{"compound": "interstitial O near the a-ZrO2/a-Al2O3 interface", "system": "5.1 Å into the amorphous Al2O3 from interface 2, bonded to 2 O at charge +2, bonded to 3 Al at charge -2", "method": "HSE06", "remark": "one site in one model; a metastable level; the defect moves or rebonds away from this site; its depth differs with its charge; this method missed its lab check", "E(+1/0) − EV, with EV of amorphous ZrO2 [eV]": 1.01, "separation between the amorphous ZrO2 conduction-band edge and the +1/0 trap level, EC − Et [eV]": 4.06, "E(+1/0) − EV, with EV of amorphous Al2O3 [eV]": 0.70, "separation between the amorphous Al2O3 conduction-band edge and the +1/0 trap level, EC − Et [eV]": 4.73}